First-principles data

Calculations on dissolved Cu in Au (Fm-3m) with RPBE on r2SCAN geometries (remark: the same calculation in r2SCAN missed its lab check on differences between solutes) yield a Q_vac (equilibrium, from the most stable site) of 0.78 eV.

Calculations on dissolved Cd in Re (P63/mmc, #194) with RPBE on r2SCAN geometries (remark: the same calculation in r2SCAN missed its lab check on differences between solutes) yield a Q_vac (equilibrium, from the most stable site) of 4.48 eV.

With optB86b-vdW on r2SCAN geometries, we obtain for dissolved Nb in Zr (P63/mmc, #194) (remark: the same calculation in r2SCAN missed its lab check on differences between solutes) a Q_vac (equilibrium, from the most stable site) of 2.71 eV.